| Compound | Symmetry | Case | Theory | Remark | Result | measured |
|---|---|---|---|---|---|---|
| KNaZnTe2 | I-4m2 | - | HSE06 | - | mean atomic volume 31.9 Å³/atom | - |
| Ga2Al4P3As3 | P-4m2 | - | LDA | - | hole effective mass (harmonic mean over directions) 0.257 mₑ | - |
| scheelite-type PbWO4 | I41/a | started as C2/c | r2SCAN | without LO-TO splitting | highest phonon wavenumber at q = 0 (without LO–TO splitting) 918 cm-1 | highest zone-centre phonon 905 cm⁻¹ (scheelite, single crystal, Raman, Ag mode) |
| AlB3P4 | Cm | - | r2SCAN | - | calculated density 2.760 g/cm^3; mean nearest-neighbour (NN) spacing 2.025 Å; a 12.63 Å; cell length b 3.334 Å; length of lattice vector c 5.887 Å; ∠(a, c) of the conventional cell 117.2 deg | - |
| Ni7Cu | Fm-3m | - | HSE06 | without LO-TO splitting | highest phonon wavenumber at q = 0 (without LO–TO splitting) 290 cm-1 | - |
| InN | - | (10-10) in-plane biaxial strain of -3% | HSE06 | - | computed energy band gap 0.73 eV | unstrained InN (wurtzite, P63mc): band gap 0.7 eV (298 K, approximate) |
| V2Pt3Zn | P4/mmm | - | LDA | - | c33 386.7 GPa; c44 144.6 GPa; ν (Hill average) 0.289; isotropic aggregate V_P 5.335 km/s; v_t (polycrystal) 2.904 km/s; θ_D from elastic constants 404.6 K | - |
| MgHfNiPd | Cmm2 | - | SOGGA | - | average DOS within approximately ±0.4 eV of the Fermi level 0.592 states/eV per atom; energy of mixing ΔE_mix (reference states: MgHfPd2 and MgHfNi2, both in space group P4/mmm) 11.55 meV atom⁻¹ | - |
| Pb2IrBiO6 | R-3 | - | r2SCAN | - | mean atomic volume 14.5 Å³/atom | - |
| InGaAlN3 | Cm | - | PBEsol | - | computed lowest direct band-gap energy E_dir 1.250 eV | - |
| CsHS | P21/m | - | evGW0@r2SCAN | - | computed lowest direct band-gap energy E_dir 5.912 eV | - |
| VNi2 | I4/mmm | - | PBEsol+DMFT | - | largest long-lived d-shell local moment in the paramagnetic state 0.271 μ_B; largest instantaneous d-electron local moment 1.892 μ_B; quasiparticle mass enhancement 1/Z 1.387 | - |
| ordered PdNiGe0.5Si0.5 | P4mm | - | MACE-MPA-0 (machine-learned potential) | - | highest Gamma-point phonon wavenumber of the calculated cell 398.5 cm-1 | - |
| beta-ZrMo2O8 | - | -1.5% [001] uniaxial strain | r2SCAN | without LO-TO splitting | highest phonon wavenumber at q = 0 (without LO–TO splitting) 1024 cm-1 | - |
| B4NP2Sb | P3m1 | - | PET-OMat-S (machine-learned potential) | - | lowest optical phonon frequency at Γ (imaginary shown as negative) 58.53 cm-1 | - |
| Y2CoNiB2N2 | P-4m2 | - | r2SCAN | - | average DOS within approximately ±0.2 eV of the Fermi level 0.352 states/eV per atom | - |
| VRhZn | P4/nmm | - | PBEsol | without LO-TO splitting | highest phonon wavenumber at q = 0 (without LO–TO splitting) 336 cm-1 | - |
| half-Heusler ZrPtPb | - | - | PBEsol | - | mean atomic volume 22.1 Å³/atom | - |
| ordered SnS0.5Se0.5Te | P3m1 | (0001) in-plane biaxial strain of +2% | r2SCAN+D3(BJ) | - | computed energy band gap 0.00 eV | - |
| Sr2CdAsSb | Cmc21 | - | PBEsol | - | mean atomic volume 30.3 Å³/atom | - |
| AlO | I4/mmm | - | HSE06 | - | computed energy band gap 3.70 eV | - |
| ordered CaSe0.8Te0.2 | Immm | - | PBEsol | - | v_t (polycrystal) 2.828 km/s; θ_D from elastic constants 313.0 K | - |
| Ti3AuAl2 | P4/mmm | on the lattice of Ti3CuAl2 | PBEsol | - | mean nearest-neighbour (NN) spacing 2.745 Å; mean bond length between the Au site and its 12 nearest neighbours 2.798 Å | - |
| HfRhNiCu | Pmmm | (001) in-plane biaxial strain of +0.8% | PET-OMat-S (machine-learned potential) | without LO-TO splitting | highest phonon wavenumber at q = 0 (without LO–TO splitting) 229 cm-1 | - |